{"compound": "SrSe3", "space_group": "Pc", "method": "HSE06", "computed direct gap E_g^dir [eV]": 1.31}
{"compound": "ordered AlSb0.25As0.75", "space_group": "P-43m", "method": "r2SCAN+rVV10", "computed direct gap E_g^dir [eV]": 1.06}